Q: What does DSH give for a neutral H interstitial in HgMnF6 [R-3] (32-atom cell) (remark: doubtful)?
A: The calculated largest gap near EF is 5.077 eV.

Task: estimate the DD-r²SCANH result for ordered In0.4Ga0.2Al0.4N [I-4m2].
Answer: calculated largest gap near EF 2.481 eV and calculated energy gap between occupied and unoccupied states 2.481 eV

Q: What does DFT (LDA) give for the As_O defect (next to 4 Ba and 2 Sr) in ordered Ba0.8Sr0.2O [I4/m] (on 1 of 20 sublattice sites)?
A: The calculated largest gap near EF is 1.331 eV and the calculated energy gap between occupied and unoccupied states is 0.000 eV.

Q: What does DFT-HSE06 give for ordered Mg0.375Cd0.125Zn0.5S [Cm]?
A: The calculated largest gap near EF is 3.302 eV and the calculated energy gap between occupied and unoccupied states is 3.302 eV.

Q: What does AM05 give for the Li_Na defect (site 2 of 3) in PdNa2O3 [C2/m] (on 1 of 12 sublattice sites)?
A: The calculated largest gap near EF is 1.145 eV and the calculated energy gap between occupied and unoccupied states is 1.145 eV.

Q: What does DFT-PBEsol give for Na2FrSbS4 [I-42m]?
A: The calculated largest gap near EF is 2.205 eV and the calculated energy gap between occupied and unoccupied states is 2.205 eV.

Task: estimate the r²SCAN50 result for the neutral V_O defect (3-fold site) in SnBi2CaO6 [R3] (40-atom supercell).
Answer: calculated largest gap near EF 5.069 eV and calculated energy gap between occupied and unoccupied states 5.069 eV

Q: What does DFT-HSE06 give for Se substituting for S in a sheet of ZrS2 (3.12% Se)?
A: The calculated largest gap near EF is 1.997 eV and the calculated energy gap between occupied and unoccupied states is 1.997 eV.

Task: estimate the DFT-HSE06 result for the neutral V_Ge defect (site 2 of 2) in Ga2Zn3Ge3N8 [P-4] (32-atom supercell) (remark: doubtful).
Answer: calculated largest gap near EF 0.587 eV

Q: What does HSE06+D3(BJ) give for Na substituting for Se (site 2 of 2) in γ-InSe [R3m] (1 in 14)?
A: The calculated largest gap near EF is 1.273 eV and the calculated energy gap between occupied and unoccupied states is 0.000 eV.
Experiment gives undoped InSe (γ, R3m) a band gap of 1.26 eV (single crystal, 300 K, direct).

Q: What does N12-SX give for the Ta_Ge defect in Gd2GeO5 [P21/c] (on 1 of 4 sublattice sites)?
A: The calculated largest gap near EF is 5.049 eV and the calculated energy gap between occupied and unoccupied states is 0.000 eV.

Q: What does r²SCAN+rVV10 give for HHgOF [P212121]?
A: The calculated largest gap near EF is 1.561 eV and the calculated energy gap between occupied and unoccupied states is 1.561 eV.

Task: estimate the DFT-HSE06 result for the Te_Cl defect in CaCs2Cl2I2 [I4/mmm] (on 1 of 10 sublattice sites).
Answer: calculated largest gap near EF 3.022 eV, calculated energy gap between occupied and unoccupied states 1.445 eV, total magnetic moment per cell 1 Bohr magnetons and highest spin moment of any atom 0.598 Bohr magnetons

Q: What does rVV10 give for the Sb_Al defect in aluminum nitride (AlN) [Fm-3m] (on 1 of 27 sublattice sites)?
A: The calculated largest gap near EF is 2.601 eV and the calculated energy gap between occupied and unoccupied states is 2.601 eV.
In experiments on undoped AlN (phase not stated), the band gap is 6.2 eV (298 K, second group's measurement, ±0.1 eV, optical absorption).

Q: What does DFT-PBEsol give for the neutral H_i defect in ordered CdS0.5Se0.5 [R3m] (48-atom supercell)?
A: The calculated largest gap near EF is 0.484 eV and the calculated energy gap between occupied and unoccupied states is 0.000 eV.

Task: estimate the mTASK result for Al2TeSe [P3m1].
Answer: calculated largest gap near EF 2.284 eV and calculated energy gap between occupied and unoccupied states 2.284 eV

Q: What does vdW-DF3-opt2 give for the Li_Zn defect (site 6 of 6) in Zn3S2Se [Pm] (on 1 of 12 sublattice sites)?
A: The calculated largest gap near EF is 1.697 eV and the calculated energy gap between occupied and unoccupied states is 0.000 eV.

Task: estimate the TPSS result for CaMg3O4 [Pmmm].
Answer: calculated largest gap near EF 4.170 eV and calculated energy gap between occupied and unoccupied states 4.170 eV

Task: estimate the DFT (LDA) result for the C_P defect in paraelectric SnPS3 (on 1 of 8 sublattice sites).
Answer: calculated largest gap near EF 1.522 eV and calculated energy gap between occupied and unoccupied states 0.000 eV

Task: estimate the PBE0 result for copper zinc tin sulfide (Cu2ZnSnS4) [Pmn21] (remark: doubtful).
Answer: calculated largest gap near EF 1.904 eV

Task: estimate the DFT (LDA) result for the Re_Nb defect in lithium niobite (LiNbO2) [P63/mmc] (on 1 of 8 sublattice sites).
Answer: calculated largest gap near EF 1.149 eV and calculated energy gap between occupied and unoccupied states 0.000 eV

Q: What does vdW-DF give for wolframite-type indium vanadate?
A: The calculated largest gap near EF is 1.506 eV and the calculated energy gap between occupied and unoccupied states is 1.506 eV.

Task: estimate the r²SCAN+D3(BJ) result for the As_Se defect (next to 1 La, 3 Na and 2 Y) in YLaNa2Se4 [P2/m] (on 1 of 16 sublattice sites).
Answer: calculated largest gap near EF 1.417 eV and calculated energy gap between occupied and unoccupied states 0.434 eV

Task: estimate the HISS result for Se substituting for Br (site 2 of 2) in ScTl2InBr6 [R3] (1 in 18).
Answer: calculated largest gap near EF 1.575 eV, calculated energy gap between occupied and unoccupied states 1.225 eV, total magnetic moment per cell 1 Bohr magnetons and highest spin moment of any atom 0.271 Bohr magnetons